Computed values

r2SCAN+rVV10 with HSE06 band edges gives the Pd interstitial in γ-indium monoselenide (remark: a lower state may be missing) a ZPL (e⁻ capture at q = +1) of 1.00 eV, a reorganisation energy λ for electron capture by a centre of charge +1 of 0.09 eV and a free-to-bound emission linewidth at room temperature (electron capture in charge state +1) of 0.16 eV.

r2SCAN gives V_O with NH added, near the amorphous SiO2/amorphous InGaZnO4 interface (distance from interface 1 into the amorphous SiO2: 1.6 Å) (remark: one site in one model; this method missed its lab check) a N–H bond length in charge state 0 of 1.019 Å, a harmonic N-H stretch wavenumber, charge state 0 of 3469 1/cm, an anharmonic N-H stretch vibration wavenumber, q = 0 of 3327 1/cm, a harmonic N-D stretch wavenumber at charge state 0 of 2535 1/cm and a ν_anh(N-D), charge 0 of 2458 1/cm.